Simulation summary

| compound | symmetry | theory | ε(0) | expt. |
|---|---|---|---|---|
| Ag2BeGeO4 | I-4, #82 | r2SCAN meta-GGA | 10.4 | - |
| CaMg2Se3 | Immm, #71 | r2SCAN meta-GGA | 19.9 | - |
| BiLaO3 | R-3, #148 | r2SCAN meta-GGA | 26.1 | - |
| stibnite Sb2S3 | Pnma | r2SCAN and r2SCAN+rVV10 | 67.8 | static permittivity 180 (along c) |
| CdCe2O2Se2 | P4_2/nmc, #137 | r2SCAN+U and HSE06 | 24.1 | - |
| As3O9Y | Cc, #9 | r2SCAN meta-GGA | 6.6 | - |
| FeMg7O16Si4 | P-1, #2 | r2SCAN+U and HSE06 | 7.0 | - |
| neodymium hydride oxide | P4/nmm, #129 | r2SCAN meta-GGA | 15.6 | - |